NiAl7 [Fm-3m], Zn substituting for Al (next to 12 Al), 1 in 28 by r²SCAN → energy of substitution 0.26 eV